Formula  Case  Method  Remark  Result
(101) surface of α-cristobalite SiO2 with a single-silanol density of 4.9 nm⁻²  N atom (in C6H18N3O3Sn; bonded to 2 C and Sn; accepting an H bond from O; one of 3 alike) of the adsorbed product of the step O-Sn(NMe2)3* + O3 → O-Sn(NMe2)2(NMeCH2-OOOH)* (earlier: Sn(NMe2)4 binds at O-H and loses NMe2 as HNMe2), surface coverage 0.61 nm⁻²  PBEsol ΔSCF on r2SCAN+rVV10 geometries  not checked against measurements; the product may have lower forms  N 1s binding energy shift with respect to N bound to 2 C and one Sn in gas-phase TDMASn 1.15 eV
melt-quenched amorphous InGaZnO4 (quench rate 3 K/ps)  Ga atom (bonded to 4 O; 3.44 Å from the defect) at an O vacancy (charge 0; the missing O was bonded to 1 Ga and 3 Zn; nearest metals Ga at 1.6 Å, Zn at 1.8 Å, Zn at 1.8 Å, Zn at 3.1 Å and Ga at 3.4 Å)  LAK on r2SCAN geometries  such values missed their lab check; a learned potential made the glass  ⁷¹Ga NMR quadrupolar coupling parameter C_Q 33.5 MHz
Ru(acac)2* → Ru(acac)* + acac* on Ru(0001)  acac: acetylacetonate  rev-vdW-DF2  -  Ru-O bond length in the transition state (breaking bond) 2.62 Å; rigid-slab imaginary frequency at the first-order saddle point, given as a positive number 20 cm⁻¹; net QTAIM charge on the adsorbate in the transition state -1.40 e; ΔE_ZPE‡ for the forward reaction -0.04 eV
CaMgSi2O6 in the amorphous state  reaction Si-O + H2O → Si-OH + H-O of one molecule with one Si-O bond, at one 1.61 Å bond chosen for a low-energy saddle point, where the Si under attack has 4 O neighbours and the leaving O has 1 Si and 3 Ca, its other bonds lying at 94°, 105° and 136° to this one  r2SCAN+rVV10  a learned potential made the glass; the attacked bond doesn't fully break  calculated supercell band gap at Γ in the product state 4.71 eV
transition state of oxygen in-diffusion at the silicon-terminated Mo3Si(110) surface  O coverage 1.5 atoms/nm², between the most stable subsurface sites at depths of up to 2.15 Å and 2.15–4.3 Å  rev-vdW-DF2  -  maximum displacement of the host atoms 0.46 Å; strain energy in the host matrix 1.51 eV
gas-phase reaction ZnCl(Me-amd) → ZnCl + Me-amd  Me-amd: N,N'-dimethylacetamidinato  CCSD(T)//PBE0-D3(BJ)  not checked against measurements; the program warned about an electronic state  BDE at 298 K 404.5 kJ/mol
silicon  vacant Si lattice site, q = +2  HSE06 (partly with r2SCAN force constants) + T-matrix  not checked against measurements; the change in the bonds probably reaches beyond the atoms calculated; from a small supercell, whose images affect the defect strongly; a lower structure may have been missed; this charge state may not be the stable one; rough, as an atom is too loosely held to be harmonic  frequency of resonant phonon scattering 1.9 THz
one Mo atom on free-standing monolayer 1H-MoSe2 with a vacancy of one Mo and three of its Se neighbours (cut from the upper face)  -  r2SCAN+rVV10  this method missed its lab check; a lower path may be missing  ETS − E_free atom for penetration through the sheet -5.33 eV; ETS for penetration vs. bulk Mo 0.66 eV; relative energy of the pass-through transition state (zero: adatom on pristine sheet) -4.36 eV
vacancy-compensated Zn-doped Hf0.5Zr0.5O2 in the antipolar Pbca structure, 9.38% Zn on cation sites, 4.69% V_O on O sites  zero pressure, one Zr15Hf14Zn3O61 SQS  r2SCAN+rVV10  -  O effective coordination number 3.4; mean O bond length 2.126 Å
Si3N4(0001) (β phase, NH2: 6.0 nm⁻², NH: 6.0 nm⁻²)  N atom (in CH5InN; bonded to 2 H and In; accepting 2 H bonds from N) of the adsorbed product of the step N-InMe2* + NH3 → N-InMe(NH2)* + CH4 (earlier: InMe3 binds at N-H and loses Me as CH4), surface coverage 0.67 nm⁻²  r2SCAN+rVV10  the product may have lower forms  N–H bond length 1.02 Å; N–In bond length 2.12 Å; smallest hydrogen–acceptor separation in hydrogen bonds donated to this atom by nitrogen 1.84 Å; height above the topmost non-hydrogen atom of the adsorbate-free surface 1.1 Å
dissociative electron attachment to gas-phase SiHF2Br yielding SiHF2⁻ + Br  -  CCSD(T)//ωB97X-D3(BJ)  not checked against measurements  thermochemical onset at 0 K 2.51 eV
monoclinic hafnium oxide  defect pair of an O self-interstitial and H at an interstitial site (O(i)–H(i)), charge +1, on the O site with 3 Hf at 2.04 to 2.14 Å, atom: O with 1 H at 0.98 Å, 3 Hf at 2.19 to 2.30 Å and 2 O at 2.51 to 2.53 Å, 1.0 Å from the defect  r²SCAN  -  ground-state Bader charge of O -1.33 e; Δq_Bader(O) relative to the pristine bulk -0.04 e